DFT results

1. gas-phase dissociative ionization e⁻ + GeH3(OMe) → GeH3 + OCH3⁺ (rearranged) + 2 e⁻: ωB97M-V//ωB97X-D3(BJ) (remark: not checked against measurements) thermochemical threshold energy at 0 K 10.80 eV
2. ionizing collision of an electron with a free SBr molecule yielding S + Br⁺ + 2e: r2SCAN-D4//ωB97X-D3(BJ) (remark: not checked against measurements) thermochemical threshold energy at 0 K 14.50 eV
3. the gas-phase dissociative electron attachment e⁻ + Ge(hmds) → Ge⁻ + hmds, hmds: bis(trimethylsilyl)amido: B2GP-PLYP-D3(BJ)//ωB97X-D3(BJ) (remark: not checked against measurements) thermochemical threshold energy at 0 K 2.78 eV
4. dissociative electron attachment to gas-phase PH2Cl yielding PH2⁻ + Cl: CCSD(T)//ωB97X-D3(BJ) (remark: not checked against measurements) thermochemical threshold energy at 0 K 2.03 eV
5. gas-phase dissociative ionization e⁻ + RuCp(allyl)(CO) → RuCp(allyl) + CO⁺ + 2 e⁻: B2GP-PLYP-D3(BJ)//ωB97X-D3(BJ) (remark: not checked against measurements) thermochemical threshold energy at 0 K 16.37 eV
6. gas-phase ion-pair dissociation e⁻ + InH(OH)2 → In(OH)2⁺ + H⁻ + e⁻: r2SCAN-D4//ωB97X-D3(BJ) (remark: not checked against measurements) thermochemical threshold energy at 0 K 9.87 eV
7. the gas-phase dissociative ionization e⁻ + SnMe3(CH2tBu) → SnMe2(CH2tBu) + CH3⁺ + 2 e⁻: PBE0-D3(BJ)//ωB97X-D3(BJ) (remark: not checked against measurements) thermochemical threshold energy at 0 K 12.85 eV
8. neutral loss of SH on electron ionization of gaseous AsCl2(SH) (products: AsCl2⁺ + SH + 2 e⁻): r2SCAN-D4//ωB97X-D3(BJ) (remark: not checked against measurements) thermochemical threshold energy at 0 K 11.10 eV
9. dissociative electron attachment to gas-phase AsOCl yielding AsO⁻ + Cl: PBE0-D3(BJ)//ωB97X-D3(BJ) (remark: not checked against measurements) thermochemical threshold energy at 0 K 2.07 eV
10. gas-phase dissociative ionization e⁻ + EtCHO → CH2CH2CHO⁺ (much stretched) + H + 2 e⁻, parent molecule: propanal: ωB97M-V//ωB97X-D3(BJ) (remark: DFT may falsely share the charge between the ion's pieces) thermochemical threshold energy at 0 K 12.39 eV
11. gas-phase negative ion formation via e⁻ + PHBr2 → PHBr + Br⁻: ωB97M-V//ωB97X-D3(BJ) (remark: not checked against measurements) thermochemical threshold energy at 0 K -0.59 eV
12. gas-phase dissociative ionization e⁻ + Co(CO)(NO)(CNMe) → Co(CO)(NO)⁺ + CNMe + 2 e⁻, CNMe: methyl isocyanide: ωB97M-V//ωB97X-D3(BJ) (remark: not checked against measurements; spin-contaminated) thermochemical threshold energy at 0 K 8.66 eV
13. gas-phase dissociative electron attachment e⁻ + GaH2(NEt2) → GaH2 + NEt2⁻: B2GP-PLYP-D3(BJ)//ωB97X-D3(BJ) (remark: not checked against measurements) thermochemical threshold energy at 0 K 2.82 eV
14. gas-phase ion-pair dissociation e⁻ + ZrBr2 → ZrBr⁺ + Br⁻ + e⁻: r2SCAN-D4//ωB97X-D3(BJ) (remark: not checked against measurements) thermochemical threshold energy at 0 K 7.93 eV
15. gas-phase dissociative ionization e⁻ + GeH2(NMe2)2 → GeH(NMe2)2⁺ + H + 2 e⁻: PBE0-D3(BJ)//ωB97X-D3(BJ) (remark: not checked against measurements) thermochemical threshold energy at 0 K 9.13 eV
16. the gas-phase dissociative electron attachment e⁻ + Hf(NH2)2(NMe2) → Hf(NH2)2⁻ + NMe2: CCSD(T)//ωB97X-D3(BJ) (remark: not checked against measurements) thermochemical threshold energy at 0 K 3.62 eV